Calculations on Ti2V3CN4 in P-6m2 with HSE06 yield a calculated band gap of 0.0 eV.

Calculations on CuSiSO2 in Pmc21 (at 1 GPa) with PBEsol+DMFT yield a calculated band gap of 0.0 eV.

Calculations on Hf2MoPt in P4/mmm with mBEEF yield a calculated band gap of 0.0 eV.

With HSE06, we obtain for MgScNO in P4/mmm ([001] axis strained uniaxially by -1.2%) a calculated band gap of 2.0 eV.

With HSE06, we obtain for Ca3As2 (tricalcium diarsenide) in P-3m1 (remark: doubtful: it relaxed to a cell whose proportions differ from the given one's by over 8%) a calculated band gap of 1.9 eV.

Calculations on LaAuO2 in R-3m with revPBE0 yield a calculated band gap of 4.7 eV.

Calculations on PdSO4 (palladium(II) sulfate) in C2/c with HSE06 yield a calculated band gap of 3.2 eV.

Calculations on PtSeO4 in I-4 (keeping the PtSO4 lattice) with B1WC yield a calculated band gap of 2.7 eV.